Simulation summary

Compound  Symmetry  Method  Result
Li2NiSn(PO4)2  P21/m  r2SCAN+U  P–O nearest-neighbor distance 1.52 Å; Li–O nearest-neighbor distance 1.89 Å; Ni–O nearest-neighbor distance 2.05 Å; Sn–O nearest-neighbor distance 2.31 Å
Mg5Rh4Ag  P4/mmm, #123  r²SCAN  Mg–Rh nearest-neighbor distance 2.63 Å; Mg–Ag nearest-neighbor distance 2.85 Å
KCuThSe2S  Cmcm, #63  r2SCAN+rVV10  Cu–S nearest-neighbor distance 2.44 Å; Cu–Se nearest-neighbor distance 2.44 Å; Th–S nearest-neighbor distance 2.78 Å; K–S nearest-neighbor distance 3.23 Å
C7H13BCl3NTi  P21, #4  r2SCAN+rVV10  H–C nearest-neighbor distance 1.08 Å; distance between nearest carbon atoms 1.40 Å; N–C nearest-neighbor distance 1.40 Å; N–B nearest-neighbor distance 1.47 Å; Ti–Cl nearest-neighbor distance 2.23 Å
Ni4GaGe3  Cm, #8  r²SCAN  Ni–Ge nearest-neighbor distance 2.37 Å; Ni–Ga nearest-neighbor distance 2.40 Å
C26H10F2N4S2  P-1, #2  r2SCAN+rVV10  C–H nearest-neighbor distance 1.08 Å; C–N nearest-neighbor distance 1.16 Å; C–F nearest-neighbor distance 1.33 Å; distance between nearest carbon atoms 1.35 Å; C–S nearest-neighbor distance 1.73 Å
NbMn3Rh4  P4/mmm, #123  r²SCAN  Mn–Rh nearest-neighbor distance 2.66 Å; Nb–Rh nearest-neighbor distance 2.66 Å
Nd3CuSnSe7  P63, #173  r2SCAN+rVV10  Cu–Se nearest-neighbor distance 2.36 Å; Sn–Se nearest-neighbor distance 2.49 Å; Nd–Se nearest-neighbor distance 2.91 Å
TlYCrCl6  C2  r2SCAN+U+rVV10  Cr–Cl nearest-neighbor distance 2.41 Å; Y–Cl nearest-neighbor distance 2.59 Å; Tl–Cl nearest-neighbor distance 3.11 Å
Y2ZnGa2  C2/m, #12  r²SCAN  Zn–Ga nearest-neighbor distance 2.53 Å; Y–Ga nearest-neighbor distance 3.01 Å
BaCu3In2  Cmcm, #63  r²SCAN  distance between nearest copper atoms 2.41 Å; Cu–In nearest-neighbor distance 2.65 Å; Ba–Cu nearest-neighbor distance 3.43 Å
LiTlSnTe2  C2/m, #12  r2SCAN+rVV10  Li–Te nearest-neighbor distance 2.73 Å; Sn–Te nearest-neighbor distance 2.93 Å; Tl–Te nearest-neighbor distance 3.31 Å
Li2Ba2PuO6  R-3m  r²SCAN  Li–O nearest-neighbor distance 1.80 Å; Pu–O nearest-neighbor distance 2.06 Å; Ba–O nearest-neighbor distance 2.85 Å
Ag2Ga5Al5  C2/m, #12  r²SCAN  Ag–Al nearest-neighbor distance 2.60 Å; distance between nearest aluminum atoms 2.67 Å; Ga–Al nearest-neighbor distance 2.68 Å; Ag–Ga nearest-neighbor distance 2.72 Å; distance between nearest gallium atoms 2.74 Å
NaZrS2  R-3m, #166  r²SCAN  Zr–S nearest-neighbor distance 2.62 Å; Na–S nearest-neighbor distance 2.82 Å
Y6Si2BiTe3  C2/m, #12  r2SCAN+rVV10  Y–Si nearest-neighbor distance 2.84 Å; Y–Bi nearest-neighbor distance 3.04 Å; Y–Te nearest-neighbor distance 3.06 Å
KAgCO3  Ibca, #73  r²SCAN  C–O nearest-neighbor distance 1.27 Å; Ag–O nearest-neighbor distance 2.09 Å; K–O nearest-neighbor distance 2.68 Å
Ti2MoSn  P4/mmm, #123  r²SCAN  Ti–Mo nearest-neighbor distance 2.82 Å; Ti–Sn nearest-neighbor distance 2.82 Å
Ba2ZnFe2F14  Pc, #7  r2SCAN+U  Fe–F nearest-neighbor distance 1.75 Å; Zn–F nearest-neighbor distance 1.96 Å; distance between nearest fluorine atoms 2.06 Å; Ba–F nearest-neighbor distance 2.62 Å
BaEuCu2Sb2  P-3m1  r2SCAN+rVV10  Cu–Sb nearest-neighbor distance 2.61 Å; Eu–Cu nearest-neighbor distance 3.27 Å; Ba–Sb nearest-neighbor distance 3.54 Å
C6H26As2Mn3N8S6  P-1, #2  r2SCAN+rVV10  N–H nearest-neighbor distance 1.02 Å; C–H nearest-neighbor distance 1.09 Å; Mn–N nearest-neighbor distance 2.22 Å; As–S nearest-neighbor distance 2.25 Å
KLiPaSe3  P21/m, #11  r2SCAN+rVV10  Li–Se nearest-neighbor distance 2.54 Å; Pa–Se nearest-neighbor distance 2.77 Å; K–Se nearest-neighbor distance 3.39 Å
YAuIn2  Cmcm  r²SCAN  Au–In nearest-neighbor distance 2.82 Å; Y–Au nearest-neighbor distance 3.12 Å
Sc3Cu2Zn  P4/mmm, #123  r²SCAN  Sc–Cu nearest-neighbor distance 2.79 Å; Sc–Zn nearest-neighbor distance 2.88 Å